Calculated properties

Crystal & System & Functional & Remark & Segregation energy from a substitutional site in bulk IrAl (negative if bound) (most stable site) [eV] \\
\hline
substitutional Ti on the Ir site at the Σ3 (111)[1$\bar{1}$0] symmetric tilt grain boundary of CsCl-type IrAl & one impurity atom per 0.62 nm² & DFT-PBEsol & not checked against measurements & -1.09 \\